DFT results

Q: What does HSE06 on r2SCAN geometries give for an In atom (neighbours O at 2.08, 2.12, 2.15, 2.22 and 2.31 Å; H at 1.91 Å; nearest metal Zn at 3.12 Å; 1.91 Å from the defect) at an O vacancy holding two H (charge +2; as one H on metal and a hydroxyl; the missing O was bonded to 4 In; nearest metals In at 2.3 Å, In at 2.3 Å, In at 2.3 Å, In at 2.6 Å and Ga at 3.6 Å) in InGaZnO4 in a low-density amorphous state at 5.53 g/cm³ (remark: such values missed their lab check, which had only other elements; a learned potential made the glass)?
A: The C_Q (e²qQ/h) of ¹¹⁵In is -189 MHz and the EFG asymmetry parameter η is 0.47.